DFT-r2SCAN predicts that orthorhombic Ni6CuGa5 (No. 65) has a states at the Fermi level of 0.46 per eV per atom. DFT-HSE06 predicts that orthorhombic RbU3O9 (No. 65) has a sizes of the largest moments within atomic spheres (U) of 0.88 μB.